Compound & System & Functional & Remark & Mean defect scattering rate of 2 THz phonons [ns⁻¹] & Mean defect scattering rate of 3 THz phonons [ns⁻¹] & Mean defect scattering rate of 4 THz phonons [ns⁻¹] & Mean defect scattering rate of 6 THz phonons [ns⁻¹] & Mean defect scattering rate of 8 THz phonons [ns⁻¹] & Mean defect scattering rate of 12 THz phonons [ns⁻¹] \\
\hline
zinc-blende SiC & Be at the Si position (Be$_\text{Si}$), q = -1, 1 unpaired spin, defect density 1e20 cm⁻³, without phonon-carrier scattering & PBEsol (partly with r2SCAN force constants) + T-matrix and Boltzmann transport & the same calculation in r2SCAN missed its lab check on dopants that give free carriers; the defect's scattering is probably a little low; leaves out scattering by the defect's spin or reorientation; from a small supercell, whose images affect the defect strongly; sensitive to a small gap between the defect's levels & 0.26 & 1.4 & 4.6 & 23 & 57 & 110 \\